compound, space group, method, result
K2PdF3I, Amm2, HSE, density 3.909 g/cm³; mean distance to the nearest neighbour 2.294 Å; lattice constant a 3.837 Å; lattice constant b 10.38 Å; lattice constant c 7.860 Å; mean distance from the K site to its 6 nearest neighbours 2.866 Å
Au9ZnGa2, P4/mmm, GGA-PBEsol, density 16.34 g/cm³; mean distance to the nearest neighbour 2.858 Å; lattice constant a 4.046 Å; lattice constant c 12.28 Å; mean distance from the Au site to its 12 nearest neighbours 2.872 Å